r²SCAN molecular dynamics predicts that a struck B lattice atom in BN in F-43m (184-atom cell, T = 0 K, struck atom bound to 4 N atoms, initial momentum tilted about 3° from [111] and 3° from the direction of a bonding partner, N atom 1.6 Å forward along the recoil axis at a lateral offset of 0.1 Å) (remark: not checked against measurements; from the kinematics of one head-on collision with a free atom) has a minimum xenon ion kinetic energy to reach the recoil threshold for any stable defect of 133 eV and a threshold electron energy for any lasting knock-on damage of 159 keV.